{"compound": "reaction Ru(PhEt)(chd)* + O* → Ru(cyclo[CH2CHCHCHCHCH])(PhEt)* + OH* on Ru(0001) precovered with 5.0 O per nm²", "system": "1.59 nm² cell, PhEt: ethylbenzene, chd: 1,3-cyclohexadiene", "method": "harmonic transition-state theory on RPBE//rev-vdW-DF2", "remark": "may be too fast, as any rise to the separated fragments isn't counted", "base-10 logarithm of the per-site forward rate constant in s⁻¹ at 200 °C and unit coverages": -3.9, "base-10 logarithm of the per-site forward rate constant in s⁻¹ at 300 °C and unit coverages": -0.9, "base-10 logarithm of the per-site forward rate constant in s⁻¹ at 400 °C and unit coverages": 1.3}
{"compound": "NH₂/NH-terminated β-Si₃N₄(0001) (6.0 NH₂ nm⁻², 6.0 NH nm⁻²)", "system": "reaction N-AlMeCl* + NH3 → N-AlCl(NH2)* + CH4 (co-reactant's ligand exchange; following N-H* + AlMe2Cl → N-AlMeCl* + CH4; the grafted Al is bonded to one N and two NH2 of the surface), surface cell area 1.50 nm²", "method": "transition-state theory on ωB97M-V//r²SCAN+rVV10", "remark": "r2SCAN+rVV10 missed its lab check on barriers", "lg(k/s⁻¹), adsorbed state → TS, at 300 °C": -0.5, "lg(k/s⁻¹), adsorbed state → TS, at 400 °C": 1.4}